{"formula": "UK2O4", "sg": "#139", "case": "(001) slab, 13.2 Å thin film", "xc": "SevenNet-0 (machine-learned potential)", "surface formation energy [J m⁻²]": 0.22}